BaAgNbS₄ in #11
functional: r²SCAN + spin-orbit coupling
900 K intrinsic carrier concentration: 3.1e+15 cm^-3